DFT results

1. Ti3TeSe (Cmcm): rMS-RPBEl (remark: doubtful: it includes the strain energy of another functional's geometry) Ti3Te2–Ti3Se2 mixing energy (I4/mmm endmembers as reference) 2.697 meV per atom